Compound & Space group & System & Functional & Result \\
\hline
Pd4Ni4SnGe3 & Fmm2 & - & PBEsol & D(E) averaged from about 0.4 eV below to about 0.4 eV above E$_F$ 0.263 states/eV per atom; shear modulus (VRH average) 42.27 GPa; Young's modulus (Voigt–Reuss–Hill average) 117.4 GPa; highest Gamma-point phonon wavenumber of the calculated cell 299.0 cm-1; mixing energy relative to PdNiSn and PdNiGe in the P21/m structure 26.82 meV per atom; polycrystalline Poisson's ratio ν (Hill average) 0.389 \\
Hf2NbC3 & P-3m1 & - & SevenNet-l3i5 (machine-learned potential) & mean atomic volume 12.1 A^3/atom \\
Ti$_2$C & I4$_1$/amd, tetragonal & Sn incorporated on the Ti sublattice, 1 in 16 & PBEsol & unit-cell edge length a 6.067 Å; unit-cell parameter c 8.573 Å; average nearest-neighbor distance at the 3-coordinate dopant site 2.362 Å; ΔV$_{atom}$/V$_{atom}$ 1.025 % \\
Ta2Se3S3 & Pm & - & r²SCAN+D3(BJ) & mean separation ⟨d⟩ between selenium and its 3 closest neighbors 2.615 Å; mean separation ⟨d⟩ between sulfur and its 3 closest neighbors 2.530 Å \\